We ran r2SCAN+U on Cu3Ru2Ta2O12 [Pn-3] and found that its B0 is 233 GPa.

We ran DFT (r2SCAN) on SnMoO4 [C2/c] and found that its mass per unit volume is 5.09 g/cm^3, its decomposition energy ΔEd (compound minus competing phases) is 136 meV per atom and its atomization energy per atom is 5.23 eV per atom.

We ran r2SCAN+U on BCoO6W [P-1] and found that its E_form is -1.93 eV per atom.

When Fe3Pd4Au intermetallic [P4/mmm] (double counting: fixed, bands: r2scan, kelvin: 600) is calculated with r2SCAN+DMFT at 600 K with a fixed double counting, the spectral weight on magnetic ions normalised to the total at the poorer edge of the DMFT energy gap, assigned 0 if there is no gap or a broad band sets it is 0.00 % and the DMFT average long-lived local moment per Fe atom is 2.82 Bohr magnetons.

When the (112) surface of Ca2SnS4 [Cmcm] is calculated with r2SCAN+rVV10, the specific surface energy is 0.43 J/m^2.

We ran DFT (r2SCAN) on SrTi3Ag5 intermetallic [Cmcm] and found that its volume per atom is 20.3 Å3/atom.

When calcium lanthanum gallium antimonide (Ca3LaGaSb4) [Pmmm] is calculated with DFT (r2SCAN), the magnetization M is 0.00 μB/atom.

When zirconium titanium oxide (Zr2TiO6) [P2/c] is calculated with r2SCAN+rVV10, the mass per unit volume is 5.53 g/cm^3, the decomposition energy ΔEd (compound minus competing phases) is -1 meV per atom and the atomization energy per atom is 7.44 eV per atom.